Computed values

dangling bond on an N atom bonded to three Ga, near Si3N4/polar-GaN interfaces, 1.1 Å into the GaN from interface 2, the N face, (000-1), of GaN against Si3N4; HSE06 hybrid DFT (remark: one site in one model; this method failed its lab check on Si and SiC); thermodynamic charge-state transition energy (0/-1) from the valence band top of GaN 1.41 eV
interstitial O near the SiO2/GaN interfaces on both polar faces, 0.8 Å into the amorphous SiO2 from interface 1, the Ga face, (0001), of GaN against SiO2, bonded to 2 Ga + 1 Si at charge +1, bonded to 1 Ga + 1 Si at charge -2; r2SCAN meta-GGA (remark: one site in one model; the defect moves or rebonds away from this site; the same calculation in HSE06 missed its lab check); thermodynamic charge-state transition energy (0/-2) from the valence band top of GaN 1.36 eV